DFT results

## a parallel bilayer of WSe2 in AbA BcB stacking, at +1% biaxial strain, sites lettered from the bottom, anions in capitals
rev-vdW-DF2 results
remark: not checked against measurements
VB edge position relative to E_vac on the upper side: -5.197 eV
conduction band edge with respect to the vacuum level above the slab: -3.919 eV

## polar AbA BcB configuration of parallel bilayer MoS2, at +2% biaxial strain, sites lettered from the bottom, anions in capitals
HSE06 on r²SCAN+rVV10 geometries results
remark: not checked against measurements
valence-band maximum (VBM) at Γ vs. vacuum above the slab: -5.858 eV
layer 1 character of the valence-band maximum (bottom layer = 1): 46 %
layer 2 character of the valence-band maximum (bottom layer = 1): 54 %
EC(K) − E_vac,top: -4.636 eV
contribution of layer 1 from the bottom to the conduction band minimum: 100 %
contribution of layer 2 from the bottom to the conduction band minimum: 0.00 %

## a parallel bilayer of InSe in AbbA BccB stacking, under a vertical pressure of 2 GPa, sites lettered from the bottom, anions in capitals
HSE06 on r²SCAN+rVV10 geometries results
remark: not checked against measurements
valence band edge Ev relative to the upper vacuum level (at fractional position 0.19 along the line from Γ to K): -6.015 eV
layer 1 character of the valence-band maximum (bottom layer = 1): 51 %
layer 2 character of the valence-band maximum (bottom layer = 1): 49 %
conduction band minimum at Γ relative to the top vacuum level: -4.282 eV
contribution of layer 1 from the bottom to the conduction band minimum: 47 %
contribution of layer 2 from the bottom to the conduction band minimum: 53 %

## 3-layer WS2 structure ordered AbA, CaC, AcA from bottom to top, sites lettered from the bottom, anions in capitals
LDA results
remark: not checked against measurements
VB edge position relative to E_vac on the upper side: -5.344 eV
conduction band edge with respect to the vacuum level above the slab: -4.256 eV

## 5-layer stack of BN in Ab Bc Cb Bc Ab stacking, sites lettered from the bottom, anions in capitals
optB86b-vdW results
remark: not checked against measurements
VB edge position relative to E_vac on the upper side: -6.008 eV
conduction band edge with respect to the vacuum level above the slab: -1.928 eV

## parallel-stacked 5-layer MoSe2 with an AbA BcB AbA BcB AbA sequence, sites lettered from the bottom, anions in capitals
rev-vdW-DF2 results
remark: not checked against measurements
VB edge position relative to E_vac on the upper side: -5.191 eV
conduction band edge with respect to the vacuum level above the slab: -4.282 eV

## a stack of MoSe2, WSe2 and MoSe2 (bottom to top) in AbA CaC AcA stacking, sites lettered from the bottom, anions in capitals, strained to a common lattice
LDA results
remark: not checked against measurements
VB edge position relative to E_vac on the upper side: -5.167 eV
conduction band edge with respect to the vacuum level above the slab: -4.202 eV